Calculated properties

La$_{5}$GaSe$_{4}$ (I4/m, tetragonal) | r2SCAN+rVV10 | magnetic moment 0.00 μB per atom
BaLa2Sc2Ru2As2O5 (I4/mmm) | r2SCAN | magnetic moment 0.00 μB per atom
Rb2Li2Mg3H4F6 (I4/mmm) | r2SCAN+rVV10 | magnetic moment 0.00 μB per atom
ZnMoO4 (P-1) | r2SCAN | magnetic moment 0.00 μB per atom